At the HSE06-D3(BJ)//r²SCAN+rVV10 level, the etch step (*NH)(*O)Si(OH)2 + H2O(g) → (*NH)Si(OH)3 + *OH (H2O breaking the Si-O back bond; once the site has reacted with 1 H2O) on amorphous Si2N2O with 1.7 NH2, 3.4 OH and 3.4 NH per nm² (at the Si that starts bonded to O at 1.62, O at 1.63, O at 1.66 and N at 1.71 Å, whose 1.66 Å bond breaks, 1.18 nm² cell) (remark: one patch of a glass that a learned potential made; one site of one small amorphous model; the surface is metastable, as it has a lower form) shows a calculated gap of the thin slab with its surface states (before the step) of 5.05 eV, a highest occupied level of the slab (before the step, relative to vacuum) of -5.99 eV and a lowest unoccupied level of the slab (before the step, relative to vacuum) of -0.93 eV. According to harmonic transition-state theory on optB88-vdW//rev-vdW-DF2, AlH(CH₃)₂* dissociation to Al(CH₃)₂* + H* on the Al/Ni termination of NiAl(110), Cp-precovered at 2.4 nm⁻² (simulation cell of 1.64 nm² in the surface plane) (remark: the same calculation in rev-vdW-DF2 missed its lab check on clean surfaces' barriers; the layer rearranges into a higher form than its reference, and a lower one may exist; the search may have missed a lower arrangement of the layer) has a log10 of the forward rate constant in s⁻¹ (200 °C) of 11.5, a log10 of the forward rate constant in s⁻¹ (300 °C) of 11.8, a log10 of the forward rate constant in s⁻¹ (400 °C) of 12.1 and a log10 of the backward rate constant in s⁻¹ (300 °C, per site at unit coverages) of 12.7. At the DFT-HSE06 level, a substitutional Sc impurity at the Al site (Sc_Al) in rhombohedral LaAlO₃ in R-3c (lowest-energy configuration for each charge state) (remark: rough, as the host's stress is far from linear; not checked against measurements) shows a change in formation energy at a hydrostatic volume change of -1.5% (charge 0) of 241 meV, a change in formation energy at a hydrostatic volume change of +1.5% (charge 0) of -231 meV, a change in formation energy at +2% biaxial strain in the (001) plane (charge 0) of -505 meV, a change in formation energy at -1% strain under uniaxial stress along [100] in the most favourable orientation (charge 0) of 56 meV and a change in formation energy at +1% strain under uniaxial stress along [100] in the most favourable orientation (charge 0) of -62 meV. At the transition-state theory with Eckart tunneling on PBE0-D3(BJ)//ωB97X-D3(BJ) level, the protonolysis reaction Al(CH₃)₂I(g) + HI(g) → Al(CH₃)I₂(g) + CH₄(g) (remark: the same calculation in ωB97M-V missed its lab check on rates) shows a log10 of the rate constant in cm³ molecule⁻¹ s⁻¹ (100 °C, high-pressure limit) of -13.7, a log10 of the rate constant in cm³ molecule⁻¹ s⁻¹ (200 °C, high-pressure limit) of -13.6, a log10 of the rate constant in cm³ molecule⁻¹ s⁻¹ (300 °C, high-pressure limit) of -13.5 and a log10 of the rate constant in cm³ molecule⁻¹ s⁻¹ (400 °C, high-pressure limit) of -13.4. According to r²SCAN+rVV10//rev-vdW-DF2, the reaction Rh(CH2CHCHCH2)(Cp)* → Rh(cyclo[CCHCHCHCH])(CH2CHCHCH2)* + H* on Rh(111) (remark: the same calculation in rev-vdW-DF2 missed its lab check; an adsorbate's ring lies on the surface, and has nearly left its metal; the slab's lower magnetic state isn't used) has an activation barrier from the adsorbed reactant of 0.54 eV. At the DFT-r2SCAN level, Si-site Ta at the (131) twin boundary in the C54 phase of TiSi₂ (1 solute atom per 0.73 nm², axes chosen with a < b < c) (remark: not checked against measurements) shows a Rice-Wang change in the work of separation per solute atom (negative if embrittling) (solute left where the cleavage finds it) of 0.08 eV, a change in the work of separation per area (solute left where the cleavage finds it) of 0.02 J/m² and a free-surface segregation energy from a substitutional site in bulk TiSi2 (negative if bound) (solute left where the cleavage finds it) of -0.97 eV. According to DFT-HSE06, a defect pair of a vacancy on the O sublattice and a substitutional S impurity at the O site (V_O–S_O) in monoclinic HfO₂ (O sites: CN = 3 to Hf, d_avg = 2.08 Å, and CN = 3 to Hf, d_avg = 2.08 Å, M = 1 μB (q = -1), 0 μB (q = -2)) (remark: it has rearranged away from the named sites; one charge is never the lowest (negative U)) has a transition level above valence band (-1/-2) of 5.37 eV and a transition level below conduction band (-1/-2) of 0.35 eV. According to r²SCAN on HSE06 geometries, a substitutional W impurity at the Al site (W_Al) in 2H-AlN (charge -1, spin 2, about Cs symmetry, nucleus: Al with 4 N at 1.85 to 1.91 Å, 3.07 Å from the atom with the most spin) (remark: sensitive to the k-mesh; the sign means little, as η is near 1) has a quadrupole coupling eQVzz/h of ²⁷Al of -2.04 MHz. According to PBE0-D3(BJ)//ωB97X-D3(BJ), the gas-phase dissociative electron attachment e⁻ + B(NH2)(NHtBu)2 → B(NHtBu)2 + NH2⁻ (remark: not checked against measurements) has a thermochemical threshold energy at 0 K of 4.44 eV. At the DFT-PBEsol level, single-layer GaInS₂Se with the α-In₂Se₃ structure, layer sequence S–Ga–Se–In–S from the bottom (polar start, lower cation fourfold and upper cation sixfold coordinated, relaxed) (remark: not checked against measurements) shows a lattice constant of 3.785 Å, a thickness between its outer atomic planes of 6.29 Å, a height of the middle anion above the metals' mean of 0.288 Å, an out-of-plane 2D polarization (positive upward) of -12.40 pC/m and an electrostatic potential step (vacuum above minus below) of -1.401 V. At the RPBE//rev-vdW-DF2 level, the reaction MoO2(acac)2* + O* → MoO2(acac)* + CH3C(O)2CHC(CH3)O* on Mo(321) (acac: acetylacetonate) (remark: this method puts whole depositions too far uphill) shows a reaction energy (each species adsorbed separately) of -0.43 eV. At the DFT-HSE06 level, a defect pair of a substitutional S impurity at the N site and a substitutional Cd impurity at the Ga site (S_N–Cd_Ga) in α-GaN (charge +1, spin 1/2, about C1 symmetry, nucleus: N with 3 Ga at 1.94 to 1.95 Å and 1 Cd at 2.21 Å, with the most spin) shows a principal ¹⁴N hyperfine value (smallest in size) of -5.74 MHz, a principal ¹⁴N hyperfine value (middle in size) of -5.81 MHz, a principal ¹⁴N hyperfine value (largest in size) of 66.8 MHz and a core-polarization part of the isotropic ¹⁴N hyperfine coupling of -24.8 MHz.